Computed values

| Formula | Space group | Case | Theory | Remark | Result |
|---|---|---|---|---|---|
| o-HfO2 | Pca21, No. 29 | W incorporated on the Hf sublattice, net spin 1 μB at charge +1 and 2 μB at charge 0 | HSE06 | such values missed their lab check | relaxation energy (charge +1, from the geometry of charge 0) 0.94 eV; Huang Rhys factor (charge +1, from the geometry of charge 0) 18; effective phonon energy (charge +1, along the +1/0 configuration coordinate) 45 meV; relaxation energy (charge 0, from the geometry of charge +1) 0.96 eV; Huang Rhys factor (charge 0, from the geometry of charge +1) 19; effective phonon energy (charge 0, along the +1/0 configuration coordinate) 44 meV |
| diamond cubic Si | - | complex formed by interstitial N and interstitial O, net spin 0 μB at charge +1 and 1 μB at charge 0 | HSE06 | one charge is never the lowest (negative U); from an extrapolated curve; such values missed their lab check | relaxation energy (charge 0, from the geometry of charge +1) 0.33 eV |
| A-type La2O3 | - | Ge incorporated on the La sublattice, net spin 0 μB at charge +1 and 1 μB at charge 0 | HSE06 | one charge is never the lowest (negative U); from an extrapolated curve; such values missed their lab check | relaxation energy (charge 0, from the geometry of charge +1) 1.59 eV; Huang Rhys factor (charge 0, from the geometry of charge +1) 47 |
| alpha-Al2O3 | R-3c | Re on Al's site, net spin 1 μB at charge +3 and 2 μB at charge +2 | DD-r2SCAN | such values missed their lab check | relaxation energy (charge +3, from the geometry of charge +2) 1.22 eV; Huang Rhys factor (charge +3, from the geometry of charge +2) 15; effective phonon energy (charge +3, along the +3/+2 configuration coordinate) 73 meV; relaxation energy (charge +2, from the geometry of charge +3) 1.25 eV; Huang Rhys factor (charge +2, from the geometry of charge +3) 16; effective phonon energy (charge +2, along the +3/+2 configuration coordinate) 72 meV |
| cubic Y2O3 | - | Ge incorporated on the Y sublattice, on the Y site with 6 O neighbours at a mean 2.28 Å, net spin 0 μB at charge +1 and 1 μB at charge 0 | DD-r2SCAN | one charge is never the lowest (negative U); such values missed their lab check | relaxation energy (charge +1, from the geometry of charge 0) 2.72 eV |
| beta-Si3N4 | P63/m | vacancy of Si next to interstitial H, net spin 1 μB at charge -2 and 0 μB at charge -3 | r2SCAN | one charge is never the lowest (negative U); such values missed their lab check | relaxation energy (charge -2, from the geometry of charge -3) 0.48 eV; Huang Rhys factor (charge -2, from the geometry of charge -3) 7.3; effective phonon energy (charge -2, along the -2/-3 configuration coordinate) 48 meV; relaxation energy (charge -3, from the geometry of charge -2) 0.65 eV; Huang Rhys factor (charge -3, from the geometry of charge -2) 9.2; effective phonon energy (charge -3, along the -2/-3 configuration coordinate) 58 meV |
| zinc-blende GaP | F-43m | Re on Ga's site, net spin 0 μB at charge 0 and 1 μB at charge -1 | r2SCAN | such values missed their lab check | relaxation energy (charge 0, from the geometry of charge -1) 0.16 eV; Huang Rhys factor (charge 0, from the geometry of charge -1) 8.3; effective phonon energy (charge 0, along the 0/-1 configuration coordinate) 17 meV; relaxation energy (charge -1, from the geometry of charge 0) 0.14 eV; Huang Rhys factor (charge -1, from the geometry of charge 0) 7.9; effective phonon energy (charge -1, along the 0/-1 configuration coordinate) 16 meV |
| m-ZrO2 | - | Ti incorporated on the Zr sublattice, net spin 0 μB at charge 0 and 1 μB at charge -1 | r2SCAN | such values missed their lab check | relaxation energy (charge 0, from the geometry of charge -1) 0.87 eV; Huang Rhys factor (charge 0, from the geometry of charge -1) 14; effective phonon energy (charge 0, along the 0/-1 configuration coordinate) 54 meV; effective phonon energy (charge -1, along the 0/-1 configuration coordinate) 51 meV |
| 4H-SiC | - | complex formed by F incorporated on the C sublattice and a C vacancy, on the hexagonal site of C and the quasi-cubic site of C, net spin 0 μB at charge +1 and 1 μB at charge 0, in a metastable form at charge 0 | DD-r2SCAN | it has rearranged away from the named sites; such values missed their lab check | relaxation energy (charge +1, from the geometry of charge 0) 0.51 eV; Huang Rhys factor (charge +1, from the geometry of charge 0) 10; effective phonon energy (charge +1, along the +1/0 configuration coordinate) 44 meV; relaxation energy (charge 0, from the geometry of charge +1) 0.49 eV; Huang Rhys factor (charge 0, from the geometry of charge +1) 9.4; effective phonon energy (charge 0, along the +1/0 configuration coordinate) 46 meV |
| BN | F-43m | C on B's site, net spin 0 μB at charge +1 and 1 μB at charge 0 | DD-r2SCAN | one charge is never the lowest (negative U); such values missed their lab check | relaxation energy (charge +1, from the geometry of charge 0) 2.15 eV; Huang Rhys factor (charge +1, from the geometry of charge 0) 20; effective phonon energy (charge +1, along the +1/0 configuration coordinate) 108 meV; effective phonon energy (charge 0, along the +1/0 configuration coordinate) 83 meV; emission width at 0 K (hole capture at charge 0) 0.79 eV |
| bixbyite In2O3 | - | Te incorporated on the O sublattice, net spin 0 μB at charge +4 and 1 μB at charge +3 | r2SCAN | it has rearranged away from the named sites; one charge is never the lowest (negative U); such values missed their lab check | relaxation energy (charge +4, from the geometry of charge +3) 1.03 eV; Huang Rhys factor (charge +4, from the geometry of charge +3) 41; effective phonon energy (charge +4, along the +4/+3 configuration coordinate) 22 meV; effective phonon energy (charge +3, along the +4/+3 configuration coordinate) 20 meV |
| anatase (TiO2) | - | N incorporated on the O sublattice, net spin 1 μB at charge +6 and 0 μB at charge +5, in a metastable form at charge +6 | r2SCAN | it has rearranged away from the named sites; one charge is never the lowest (negative U); an unsure charge correction; one charge would lose its carrier to a band; such values missed their lab check | relaxation energy (charge +6, from the geometry of charge +5) 0.35 eV; Huang Rhys factor (charge +6, from the geometry of charge +5) 5.6; effective phonon energy (charge +6, along the +6/+5 configuration coordinate) 34 meV; relaxation energy (charge +5, from the geometry of charge +6) 1.10 eV; Huang Rhys factor (charge +5, from the geometry of charge +6) 21; effective phonon energy (charge +5, along the +6/+5 configuration coordinate) 47 meV |
| ordered In0.75Al0.25As | P-43m, No. 215 | Pt incorporated on the In sublattice, an ordered alloy | r2SCAN+rVV10 with HSE06 band edges | unreliable, as a larger cell changes the relaxation energy greatly | relaxation energy (hole capture at charge -1) 0.19 eV; mean phonon energy (hole capture at charge -1) 18 meV |
| monoclinic Ga2O3 | - | Os incorporated on the Ga sublattice, on the Ga site with 6 O neighbours at a mean 2.00 Å, net spin 3 μB at charge +2 and 2 μB at charge +1 | HSE06 | such values missed their lab check | relaxation energy (charge +2, from the geometry of charge +1) 0.86 eV; Huang Rhys factor (charge +2, from the geometry of charge +1) 16; effective phonon energy (charge +2, along the +2/+1 configuration coordinate) 46 meV; relaxation energy (charge +1, from the geometry of charge +2) 0.88 eV; Huang Rhys factor (charge +1, from the geometry of charge +2) 16; effective phonon energy (charge +1, along the +2/+1 configuration coordinate) 47 meV |
| InGaZnO4 (indium gallium zinc oxide) | P2/m, No. 10 | complex formed by W incorporated on the In sublattice and a Ga vacancy, with its cations ordered, on the In site with 6 O neighbours at a mean 2.19 Å, net spin 0 μB at charge 0 and 1 μB at charge -1, in a metastable form at charge 0 | r2SCAN | the same atoms are lower as another defect; one charge would lose its carrier to a band; from an extrapolated curve; such values missed their lab check | relaxation energy (charge -1, from the geometry of charge 0) 0.90 eV; Huang Rhys factor (charge -1, from the geometry of charge 0) 38 |
| cubic diamond (C) | - | O–vacancy pair, net spin 0 μB at charge +2 and 1 μB at charge +1 | DD-r2SCAN | may be a broken-symmetry spin state; such values missed their lab check | relaxation energy (charge +2, from the geometry of charge +1) 0.12 eV; Huang Rhys factor (charge +2, from the geometry of charge +1) 1.4; effective phonon energy (charge +2, along the +2/+1 configuration coordinate) 86 meV; relaxation energy (charge +1, from the geometry of charge +2) 0.13 eV; Huang Rhys factor (charge +1, from the geometry of charge +2) 1.4; effective phonon energy (charge +1, along the +2/+1 configuration coordinate) 89 meV |